Computed values

Task: estimate the a mean-field microkinetic model on rev-vdW-DF2 (worse than guessing on published processes) result for thermal ALD of Ru on Ru(0001) from Ru(acac)2(CO)2, then O2, then H2 (doses: 10 Pa for 2 s then 100 Pa for 10 s then 100 Pa for 10 s, with 5 s purges, acac: acetylacetonate) (remark: this model missed its lab check; the model has no sink for the precursor's carbon, so any that stays limits growth; no sign that the precursor is stable; the precursor may go on decomposing, so the real window may end far lower; the film may be impure).
Answer: upper temperature limit of the ALD window (scanned from 50 to 400 °C) 400 °C